{"formula": "Al3Sc", "sg": "Pm-3m", "case": "L12 structure, in tension along [221], other stresses relaxed", "xc": "r2SCAN", "stiffness of the softest long-wavelength acoustic wave (at 15% tensile strain) [GPa]": 7.0}
{"formula": "a single Mo adatom on monolayer WSe2 under 1.5% of biaxial tension", "xc": "transition-state theory on rev-vdW-DF2 with r2SCAN+rVV10's prefactor", "remark": "the same calculation in r2SCAN+rVV10 missed its lab check on barriers; a closer site of lower spin may have been missed", "rate per path of hopping in the easiest direction (25 °C) [s⁻¹]": 1.1e+10, "rate per path of hopping in the easiest direction (100 °C) [s⁻¹]": 2.9e+10}
{"formula": "unmodified copper (100)", "case": "ordered monolayer of the amine C10H6F17N (R-NH2 → RNH2*, R = 1H,1H,2H,2H-perfluorodecyl), 2.25 molecules per nm², 1 per cell", "xc": "optB88-vdW on rev-vdW-DF2 geometries", "remark": "not checked against measurements; noisy by about 0.05 eV", "work function of the uncoated surface [eV]": 4.85}
{"formula": "GaAs(110):OH,H (one OH per top Ga, one H per top As)", "case": "etch step *Ga + *OH + HCl(g) + H2O(g) → *Ga-Cl + H2O(g) + H2O(g) (HCl turning OH into H2O, with H2O as the proton's relay), 1.35 nm² cell", "xc": "r2SCAN+rVV10", "remark": "the surface is metastable, as it has a lower form", "zero-point correction to the co-adsorption energy of both molecules before reaction [eV]": 0.17, "zero-point correction to the reaction energy (from the separated reactants to the separated products) [eV]": 0.08}
{"formula": "HfZrO4", "sg": "Pc", "case": "complex formed by tantalum substituting for hafnium and yttrium substituting for zirconium, polar orthorhombic phase, Hf and Zr in alternate (001) planes, charge -1, spin 1/2, about C1 symmetry, nucleus: Zr with 7 O at 2.05 to 2.25 Å, 3.46 Å from the atom with the most spin", "xc": "PBEsol on HSE06 geometries", "net spin on the atom (in its Voronoi cell) [electrons]": 0.024}
{"formula": "silicon–fluorine bond scission in Si(OH)3-F on reaction with OH⁻ under aqueous conditions", "case": "4 further explicit waters, etchant at 1 mol/L, associative path", "xc": "r2SCAN-D4/SMD//B3LYP-D4", "remark": "this method missed its lab check; the change with temperature is unreliable", "log10 of the Eyring rate per bond in s⁻¹ (80 °C, 1 mol/L of etchant)": 6.2}
{"formula": "cubic GaSb", "case": "zinc interstitial, neutral, 1e20 defects/cm³", "xc": "PBEsol (partly with r2SCAN force constants) + T-matrix and Boltzmann transport", "remark": "the same calculation in r2SCAN missed its lab check; from a small supercell, whose images affect the defect strongly; the host's gap nearly or wholly closes in this functional", "reduction of the lattice thermal conductivity at 300 K [%]": 50, "added thermal resistivity at 300 K [m K/kW]": 34}
{"formula": "a-In–Ga–Zn–O with cation ratio In:Ga:Zn = 3:1:1", "case": "O atom (bonded to 3 In and 1 Zn; 3.29 Å from the defect) at an O vacancy (charge 0; the missing O was bonded to 2 In and 1 Ga; nearest metals In at 1.6 Å, Ga at 1.7 Å, In at 2.2 Å, In at 3.1 Å and Zn at 3.5 Å)", "xc": "r2SCAN", "remark": "not checked against measurements; a learned potential made the glass; with the core hole its sign may differ", "initial-state O 1s binding-energy shift (relative to its element's mean in the defect-free film) [eV]": 0.10, "initial-state O 1s binding-energy shift (relative to the same atom without the defect) [eV]": -0.29}
{"formula": "surface-hydroxylated bixbyite-structured Y2O3(111) bearing 3.1 bridge-bonded OH per nm²", "case": "C atom (in C2H5Zn; bonded to 2 H, C and Zn) of the adsorbed product of the step O-H* + ZnEt2 → O-ZnEt* + C2H6, coverage 0.52 per nm²", "xc": "HSE06 ΔSCF on r2SCAN+rVV10 geometries", "remark": "its lab check passed, but had no case like this; the product may have lower forms", "core-level C 1s binding energy (from the vacuum level of the adsorbate-free surface, calibrated to one measured line) [eV]": 288.04}
{"formula": "gaseous Hf(NHMe)4", "case": "name: tetrakis(methylamido)hafnium", "xc": "binary-encounter-Bethe (BEB) theory on G0W0 levels//ωB97X-D3(BJ)", "remark": "not checked against measurements", "peak total electron-impact ionization cross section [Å²]": 29.0, "electron energy at the peak of the ionization cross section [eV]": 72}
{"formula": "a-In–Ga–Zn–O with cation ratio In:Ga:Zn = 2:3:1", "case": "O atom (bonded to 2 Ga and 1 Zn at 1.80 to 1.96 Å), defect-free, quenched sample 7", "xc": "HSE06 on r2SCAN geometries", "remark": "such values missed their lab check; a learned potential made the glass", "quadrupole coupling C_Q of ¹⁷O [MHz]": 5.14}
{"formula": "gaseous Mo(PH3)", "case": "name: (phosphine)molybdenum", "xc": "binary-encounter-Bethe (BEB) theory on G0W0 levels//ωB97X-D3(BJ)", "remark": "not checked against measurements; a species has a lower, rearranged form", "electron-impact ionization rate coefficient (Maxwellian electrons, kT = 2 eV) [m³/s]": 3.1e-15, "electron-impact ionization rate coefficient (Maxwellian electrons, kT = 3 eV) [m³/s]": 1.2e-14, "electron-impact ionization rate coefficient (Maxwellian electrons, kT = 5 eV) [m³/s]": 4.4e-14, "electron-impact ionization rate coefficient (Maxwellian electrons, kT = 10 eV) [m³/s]": 1.4e-13}
{"formula": "amorphous gallium zinc oxide with an atomic Ga:Zn ratio of 5:1", "case": "O atom (bonded to 2 Ga and 1 Zn; 2.76 Å from the defect) at an O vacancy with one H 2.0 Å away (charge -1; as H on metal; the missing O was bonded to 3 Ga; the metals nearest to the vacant site are Ga at 1.2 Å, Ga at 1.5 Å, Ga at 2.9 Å, Ga at 3.3 Å and Ga at 3.5 Å)", "xc": "HSE06 on r2SCAN geometries", "remark": "such values missed their lab check; a learned potential made the glass; metals trap two of the electrons; includes a lasting rearrangement of the glass", "quadrupole coupling C_Q of ¹⁷O [MHz]": -5.83}
{"formula": "amorphous gallium zinc oxide with an atomic Ga:Zn ratio of 1:2", "case": "O atom (bonded to 2 Ga and 1 Zn; 2.89 Å from the defect) at interstitial H (charge -1; as a hydroxyl; nearest metals Ga at 2.4 Å, Zn at 2.5 Å, Zn at 2.5 Å, Zn at 2.7 Å and Zn at 2.7 Å)", "xc": "LAK on r2SCAN geometries", "remark": "such values missed their lab check; a learned potential made the glass; metals trap two of the electrons, and in HSE06 such forms are almost never as stable as charge +1; includes a lasting rearrangement of the glass", "quadrupole coupling C_Q of ¹⁷O [MHz]": 2.43}
{"formula": "near-interfacial Si-site C in the SiO2/4H-SiC(11-20) system", "case": "0.9 Å into the 4H-SiC from interface 1, at a site bonded to 3 C + 1 O", "xc": "HISS", "remark": "one site in one model; shallow levels aren't counted", "stable charge with the Fermi level at the VBM of 4H-SiC [e]": 1, "stable charge with the Fermi level at the CBM of 4H-SiC [e]": -1}
{"formula": "amorphous Ga2O3", "case": "O atom (bonded to 3 Ga at 1.83 to 2.01 Å) (the 2nd highest in coupling of 5 such), defect-free, quenched sample 6", "xc": "HSE06 on r2SCAN geometries", "remark": "such values missed their lab check; a learned potential made the glass", "quadrupole coupling C_Q of ¹⁷O [MHz]": 6.50}
{"formula": "amorphous indium gallium oxide with an atomic In:Ga ratio of 2:1", "case": "O atom (bonded to 3 In and 1 Ga; 2.96 Å from the defect) at an O vacancy (charge 0; the missing O was bonded to 2 In and 1 Ga; nearest metals In at 1.7 Å, Ga at 1.9 Å, In at 2.4 Å, In at 3.4 Å and In at 3.4 Å)", "xc": "r2SCAN", "remark": "not checked against measurements; a learned potential made the glass; it may ionize in a larger cell; with the core hole its sign may differ", "initial-state O 1s binding-energy shift (relative to its element's mean in the defect-free film) [eV]": 0.06, "initial-state O 1s binding-energy shift (relative to the same atom without the defect) [eV]": 0.11}
{"formula": "bare, distorted (100) surface of cubic TaN", "case": "surface Ta atom (bonded to 5 N, and to F of the adsorbate; 0.5 Å below the adsorbate-free surface's top heavy atom) beside reacted CF (split into C (on N and Ta) and F (on Ta)), coverage 0.65 per nm²", "xc": "PBEsol ΔSCF on r2SCAN+rVV10 geometries", "remark": "its lab check passed, but had no case like this; the thin slab distorts; the surface is metastable, as it has a lower form; the slab is probably too thin, so it may be 0.4 eV off; other products may be lower", "core-level Ta 4f7/2 binding-energy shift (relative to the substrate's own line) [eV]": 0.26}
{"formula": "polar orthorhombic (Pca21) HfO2 with Ca on 3.12% of the cation sites and W on 3.12% of the cation sites", "case": "stress-free, one quasi-random Hf30CaWO64 cell, uniform polarization reversal with the polar and spacer layers swapping roles", "xc": "PBEsol", "remark": "the same calculation in r2SCAN+rVV10 missed its lab check; another path to the same state is lower; real films switch at far lower fields", "intrinsic coercive field from the path's steepest slope (forward) [MV/cm]": 12.7, "intrinsic coercive field from the path's steepest slope (backward) [MV/cm]": 12.8}
{"formula": "TaAl3", "sg": "I4/mmm", "case": "D022 structure, in biaxial tension in (001), equal strains in the plane, free along its normal", "xc": "PBEsol", "mean in-plane true stress (at 12% biaxial strain) [GPa]": 21.2, "mean in-plane true stress (at 13.2% biaxial strain) [GPa]": 21.6, "mean in-plane true stress (at 14% biaxial strain) [GPa]": 21.4, "mean in-plane true stress (at 15% biaxial strain) [GPa]": 20.7, "mean in-plane true stress (at 16% biaxial strain) [GPa]": 19.9}
{"formula": "the aqueous equilibrium [Ir(H2O)6]³⁺ + C3H2O4²⁻ ⇌ [Ir(C3H2O4)(H2O)4]⁺ + 2 H2O", "case": "ligand, in any protonation state: malonate", "xc": "ωB97M-V/SMD//B3LYP-D4 with no outer waters", "remark": "this method missed its lab check; the method's mean absolute error on like measurements is 9.3 log units", "log10 of the binding constant at 25 °C": 26.9, "standard Gibbs energy of reaction at 25 °C [kJ/mol]": -153.3}
{"formula": "Ru diffusion in bulk fcc Ir", "xc": "r2SCAN", "remark": "this method missed its lab check", "energy of the substitutional Ru above the most stable state of Ru there [eV]": 0.00}
{"formula": "BN", "case": "knocked-on nitrogen atom, hexagonal BN structure, bonded to 3 B, 192-atom cell at 0 K, at r2SCAN+rVV10's lattice, kicked along [1 -0.55 -0.45 -0.43], 45° from pointing at a bonded neighbour, on a line that passes 0.6 Å from the N atom 5.0 Å ahead, one trajectory after a recoil of 24.8 eV", "xc": "r2SCAN", "remark": "not checked against measurements", "energy stored in the relaxed damage [eV]": 9.34}
{"formula": "W(110) (clean surface)", "case": "surface W atom (bonded to 10 W, and to C of the adsorbate; 0.1 Å above the adsorbate-free surface's top heavy atom; one of 2 alike) beside the adsorbed product of the step Ni(CO)4 → Ni(CO)3* + CO*, coverage 0.88 per nm²", "xc": "r2SCAN on r2SCAN+rVV10 geometries", "remark": "the product may have lower forms", "Bader charge of W (ground state) [e]": 0.36, "Bader charge of W (with the core hole, counting its charge) [e]": -0.23, "range of the initial-state W 4f7/2 shifts over the like atoms (highest less lowest) [eV]": 0.06}